Computed values

Task: estimate the one-shot HSE06 on r²SCAN+rVV10 orbitals and geometries result for a vacuum-separated Hf0.5Zr0.5O2 (001) slab containing 12 cation planes and constructed from the tetragonal structure (space group P42/nmc) (bare slab with cations ordered in alternating Hf and Zr planes, Miller indices for a 3.6 × 3.6 × 5.2 Å cell) (remark: not checked against measurements; the k-mesh can miss a band edge).
Answer: ionisation energy (mean of both faces) 8.39 eV, χ (mean of both faces) 3.09 eV and calculated bandgap energy (counting any surface states) 5.30 eV

Q: What does RPBE//rev-vdW-DF2 give for the reaction of adsorbed TiCl4 with adsorbed AlH3 to give adsorbed AlH3Cl and adsorbed TiCl3 on Al-terminated γ-TiAl(110) (remark: this method puts whole depositions too far uphill; a bond is so stretched that an adsorbate may be little more than its pieces; may include the slab's own magnetism)?
A: The ΔE_rxn (species adsorbed separately) is -0.34 eV.

Task: estimate the r²SCAN+rVV10//rev-vdW-DF2 result for dissociation of adsorbed CO into C* and O* on Mo(111) (remark: the same calculation in rev-vdW-DF2 missed its lab check).
Answer: barrier height from the adsorbed reactant to the transition state 0.66 eV and ETS − E(gas-phase reactant) -1.53 eV

Task: estimate the r²SCAN+rVV10 result for the reaction O-Ru(EtCp)* + H2O + H2O → O-Ru(OH)* + EtCpH + H2O (co-reactant's ligand exchange; following O-H* + Ru(EtCp)(dmpd) → O-Ru(EtCp)* + Hdmpd; the grafted Ru is bonded to one O and one OH of the surface; dmpd = 2,4-dimethylpentadienyl) on alpha-cristobalite SiO2 (101) surface, single silanol coverage 4.9 /nm² (1.63 nm² supercell).
Answer: TS bond length r(Ru–C), longest of 5 bonds broken in the reaction 2.15 Å and lower bound on ν_imag at the transition state 868 1/cm

Q: What does HSE06 on r²SCAN geometries give for an O atom (bonded to 1 In, 1 Ga and 1 Zn; 2.95 Å from the defect) at interstitial H (charge -1; as H on metal; nearest metals Zn at 1.7 Å, In at 2.1 Å, Zn at 2.9 Å, In at 2.9 Å and Ga at 3.3 Å) in amorphous InGaZnO4 of low density (4.75 g/cm³) (remark: such values missed their lab check; a learned potential made the glass; usually not the lowest form at this charge)?
A: The nuclear quadrupole coupling constant C_Q of ¹⁷O is 4.70 MHz.

Task: estimate the LAK on r²SCAN geometries result for an O atom (bonded to 2 Ga and 1 Zn; to 3 Ga without the defect; 2.59 Å from the defect) at an O vacancy holding one H (charge -1; as H on metal; the missing O was bonded to 3 Ga; nearest metals In at 1.6 Å, Zn at 1.7 Å, In at 2.6 Å, Ga at 2.7 Å and Zn at 3.9 Å) in a-In–Ga–Zn–O with cation ratio In:Ga:Zn = 1:2:1 (remark: such values missed their lab check; a learned potential made the glass; metals trap two of the electrons, and in HSE06 such forms are almost never as stable as charge +1).
Answer: nuclear quadrupole coupling constant C_Q of ¹⁷O 4.38 MHz

Q: What does PBE0-D3(BJ)//ωB97X-D3(BJ) give for the gas-phase ion-pair formation e⁻ + SnHMe2 → SnHMe⁺ (rearranged) + CH3⁻ + e⁻ (remark: not checked against measurements)?
A: The 0 K thermochemical limit for the reaction is 8.97 eV.

Q: What does ωB97M(2)//PBE0-D3(BJ) give for the gas-phase reaction SeCl → Se + Cl?
A: The reaction enthalpy for bond cleavage at 298 K is 261.6 kJ/mol.

Q: What does scalar-relativistic r²SCAN give for the isolated neutral Nb–Re diatomic system (lowest-lying state found, unrestricted orbitals) (remark: spin-contaminated, so the true ground state's may differ)?
A: The net number of unpaired spins at a separation of 0.8 Å is 0.00, the net number of unpaired spins at a separation of 0.9 Å is 0.00, the net number of unpaired spins at a separation of 1 Å is 0.00, the net number of unpaired spins at a separation of 1.1 Å is 0.00, the net number of unpaired spins at a separation of 1.2 Å is 0.00 and the net number of unpaired spins at a separation of 1.3 Å is 0.00.

Q: What does optB88-vdW//rev-vdW-DF2 give for the reaction chd* → cyclo[CH2CHCHCHCHCH]* + H* on Ir(111) precovered with 11.6 F per nm² (1.03 nm² cell, chd: 1,3-cyclohexadiene) (remark: the same calculation in rev-vdW-DF2 missed its lab check on clean surfaces' barriers)?
A: The barrier height from the adsorbed reactant to the transition state is 0.45 eV and the coverage-induced shift of the transition-state energy from its clean-surface value, both relative to the gas phase is -0.70 eV.

Q: What does r²SCAN on HSE06 geometries give for the O self-interstitial in alpha-Al2O3 [R-3c, #167] (charge +2, spin 1, about C1 symmetry, nucleus: Al with 6 O at 1.77 to 1.94 Å, 1.87 Å from the atom with the most spin) (remark: a lower, rearranged state exists; the ground state is unsure; the isotropic part lacks core polarization)?
A: The a_iso(²⁷Al) is -8.99 MHz and the b(²⁷Al) = (A∥ − A_iso)/2 is 1.52 MHz.

Task: estimate the r2SCAN result for an In atom (bonded to 5 O at 2.03 to 2.22 Å) in a-In–Ga–Zn–O with cation ratio In:Ga:Zn = 1:1:2 (quenched sample no. 3, free of defects) (remark: such values missed their lab check, which had only other elements; a learned potential made the glass).
Answer: ¹¹⁵In quadrupolar coupling constant C_Q 349 MHz and EFG tensor asymmetry 0.67